First-principles data

Sn2S3Se (P3m1), substitutional P impurity at the S site (site 1 of 3), substituted fraction x = 1/12
functional: PBE+D3(BJ)
remark: doubtful: the moment doesn't fit the electron count, so bands are partly filled on this k-mesh
total magnetic moment per cell: 0.560 μB
maximum spin magnetic moment on a single atom: 0.125 μB

molybdenum(III) fluoride (R-3c), substitutional W impurity at the Mo site, substituted fraction x = 1/8
functional: vdW-DF-cx
total magnetic moment per cell: 0.000 μB
maximum spin magnetic moment on a single atom: 2.315 μB

InSc2N3 (I4/mmm), neutral N vacancy (next to 1 In and 5 Sc), cell size N_atoms = 30
functional: LDA
remark: doubtful
total magnetic moment per cell: 0.000 μB
maximum spin magnetic moment on a single atom: 0.000 μB

ZnCdMg6O8 (P4/mmm), substitutional N impurity at the O site (next to 6 Mg), substituted fraction x = 1/16
functional: PBEsol
remark: doubtful: the moment doesn't fit the electron count, so bands are partly filled on this k-mesh
total magnetic moment per cell: 0.777 μB
maximum spin magnetic moment on a single atom: 0.251 μB

demicheleite-(Cl) (bismuth sulfide chloride) (Pnma), neutral S-on-Cl antisite defect, cell size N_atoms = 24
functional: PBEsol+D3
total magnetic moment per cell: 1 μB
maximum spin magnetic moment on a single atom: 0.623 μB

MoSSe (P-6m2), In substituting for Mo (next to 6 Se), 1 in 8
functional: PBE+D3(BJ)
remark: doubtful
total magnetic moment per cell: 0.479 μB
maximum spin magnetic moment on a single atom: 0.097 μB

GaAl2InO6 (R3), neutral In vacancy, cell size N_atoms = 40
functional: r2SCAN+D4
total magnetic moment per cell: 3 μB
maximum spin magnetic moment on a single atom: 0.611 μB

HfZrTi2O8 (I-4), neutral Cu interstitial, 24-atom cell
functional: WC
remark: doubtful
total magnetic moment per cell: 0.331 μB
maximum spin magnetic moment on a single atom: 0.249 μB

anatase-type stannic oxide, neutral Sn vacancy, cell size N_atoms = 30
functional: PBEsol
total magnetic moment per cell: 4 μB
maximum spin magnetic moment on a single atom: 0.710 μB

Ga2In2SSe3 (P3m1), substitutional Pb impurity at the In site (site 1 of 2), 12.5% Pb doping
functional: PBEsol+D3
remark: doubtful: the moment doesn't fit the electron count, so bands are partly filled on this k-mesh
total magnetic moment per cell: 0.685 μB
maximum spin magnetic moment on a single atom: 0.168 μB

AlIn3P2As2 (R3m), neutral Al-on-As antisite defect (next to 1 Al and 3 In), cell size N_atoms = 32
functional: PBE
remark: doubtful
total magnetic moment per cell: 0.223 μB
maximum spin magnetic moment on a single atom: 0.015 μB

In2SeS (P-6m2), substitutional Zn impurity at the In site (next to 1 In and 3 S), 6.25% Zn doping
functional: PBE+D3(BJ)
remark: doubtful: the moment doesn't fit the electron count, so bands are partly filled on this k-mesh
total magnetic moment per cell: 0.555 μB
maximum spin magnetic moment on a single atom: 0.027 μB

InAl3P4 (P-43m), neutral native P interstitial, cell size N_atoms = 32
functional: PBE+D3(BJ)
remark: doubtful
total magnetic moment per cell: 0.327 μB
maximum spin magnetic moment on a single atom: 0.177 μB

BiSbTe2 (P3m1), neutral Bi vacancy (site 1 of 3), cell size N_atoms = 36
functional: PBE+D3(BJ)
remark: doubtful: the moment doesn't fit the electron count, so bands are partly filled on this k-mesh
total magnetic moment per cell: 0.637 μB
maximum spin magnetic moment on a single atom: 0.028 μB

iron sulfarsenide (P21/c), substitutional Sn impurity at the As site, substituted fraction x = 1/12
functional: PBEsol
remark: doubtful
total magnetic moment per cell: 0.469 μB
maximum spin magnetic moment on a single atom: 0.148 μB

nickel monoxide (R-3m), neutral H at an interstitial site, cell size N_atoms = 28
functional: PBEsol
remark: doubtful: the moment doesn't fit the electron count, so bands are partly filled on this k-mesh
total magnetic moment per cell: 0.803 μB
maximum spin magnetic moment on a single atom: 1.261 μB

ZnS (P3m1), neutral Zn vacancy (site 1 of 8), 48-atom cell
functional: PBEsol+D3
remark: doubtful: the moment doesn't fit the electron count, so bands are partly filled on this k-mesh
total magnetic moment per cell: 0.892 μB
maximum spin magnetic moment on a single atom: 0.191 μB

barium zinc tungstate (Fm-3m), neutral W-on-Zn antisite defect, cell size N_atoms = 40
functional: r²SCAN
total magnetic moment per cell: 1.998 μB

GeSi3 (P3m1), neutral Ge vacancy (site 4 of 4), 48-atom cell
functional: r2SCAN+rVV10
remark: doubtful: the moment doesn't fit the electron count, so bands are partly filled on this k-mesh
total magnetic moment per cell: 0.750 μB
maximum spin magnetic moment on a single atom: 0.170 μB

carbon (R-3m), substitutional Ga atom, doped at 1 in 32, biaxially strained by +0.5% in the (111) plane
functional: PBEsol
remark: doubtful
total magnetic moment per cell: 0.160 μB
maximum spin magnetic moment on a single atom: 0.026 μB

aluminium antimonide, neutral Al-on-Sb antisite defect, cell size N_atoms = 32
functional: PBE
remark: doubtful
total magnetic moment per cell: 0.221 μB
maximum spin magnetic moment on a single atom: 0.011 μB

2H-copper indium oxide, neutral Cu-on-In antisite defect, cell size N_atoms = 32
functional: r²SCAN
total magnetic moment per cell: 2 μB
maximum spin magnetic moment on a single atom: 0.827 μB

B3 aluminium phosphide, neutral Al vacancy, cell size N_atoms = 54
functional: PBE0
remark: doubtful
total magnetic moment per cell: 3 μB

wurtzite AlN (P63mc), C substituting for N, 4.17% C
functional: PBEsol
total magnetic moment per cell: 1 μB
maximum spin magnetic moment on a single atom: 0.175 μB

Mo2SSe2Te (P3m1), substitutional Br impurity at the S site, substituted fraction x = 1/4
functional: PBE+D3(BJ)
remark: doubtful
total magnetic moment per cell: 0.251 μB
maximum spin magnetic moment on a single atom: 0.064 μB

Ga2In3PAs4 (Cm), neutral As vacancy (next to 3 Ga and 1 In), cell size N_atoms = 30
functional: PBE+D3
remark: doubtful
total magnetic moment per cell: 0.284 μB
maximum spin magnetic moment on a single atom: 0.058 μB

NbTaO5 (Pm), substitutional N impurity at the O site (next to 2 Ta), substituted fraction x = 1/20
functional: r²SCAN
total magnetic moment per cell: 1 μB

AlCuRu (F-43m), substitutional Zn impurity at the Al site, substituted fraction x = 1/8
functional: AM05
remark: doubtful: the moment doesn't fit the electron count, so bands are partly filled on this k-mesh
total magnetic moment per cell: 0.719 μB
maximum spin magnetic moment on a single atom: 0.124 μB

AlGaP2 (P3m1), neutral Ga vacancy, cell size N_atoms = 36
functional: PBE
remark: doubtful: the moment doesn't fit the electron count, so bands are partly filled on this k-mesh
total magnetic moment per cell: 1.5 μB
maximum spin magnetic moment on a single atom: 0.264 μB

W4S5Se3 (Pm), substitutional vanadium impurity at the W site (site 3 of 4), 12.5% V doping
functional: r2SCAN+D3(BJ)
remark: doubtful: the moment doesn't fit the electron count, so bands are partly filled on this k-mesh
total magnetic moment per cell: 0.656 μB
maximum spin magnetic moment on a single atom: 0.479 μB

alpha-trisilicon tetranitride, substitutional Ge impurity at the N site (site 2 of 4), substituted fraction x = 1/16
functional: revTPSS
remark: doubtful: the moment doesn't fit the electron count, so bands are partly filled on this k-mesh
total magnetic moment per cell: 0.500 μB
maximum spin magnetic moment on a single atom: 0.157 μB

alpha-beryllium dichloride, substitutional Se impurity at the Cl site, 25% Se doping
functional: PBE
total magnetic moment per cell: 1 μB
maximum spin magnetic moment on a single atom: 0.531 μB